Simulation summary

With HSE06 hybrid DFT, we obtain for Hf on Al's site next to Zn on Al's site in wurtzite AlN (P63mc) (charge -1, spin 1/2, about Cs symmetry, nucleus: Zn with 4 N at 2.00 to 2.05 Å, part of the defect, 3.05 Å from the atom with the most spin) (remark: the isotropic part lacks core polarization) a smallest-magnitude principal value of the ⁶⁷Zn hyperfine tensor of -0.03 MHz, a ⁶⁷Zn principal hyperfine coupling constant (intermediate in magnitude) of -0.23 MHz and a principal component of A(⁶⁷Zn) with the largest absolute value of -0.26 MHz. Calculations on a substitutional Ir impurity at the Ga site in IGZO (P2/m, monoclinic) (Ga and Zn ordered in rows, charge 0, spin 1, about Cs symmetry, nucleus: Zn with 4 O at 1.96 to 2.00 Å, 3.44 Å from the atom with the most spin, mean of 2 alike) with HSE06 hybrid DFT (remark: the isotropic part lacks core polarization) yield a smallest-magnitude principal value of the ⁶⁷Zn hyperfine tensor of 2.48 MHz, a ⁶⁷Zn principal hyperfine coupling constant (intermediate in magnitude) of 3.12 MHz and a principal component of A(⁶⁷Zn) with the largest absolute value of 4.22 MHz.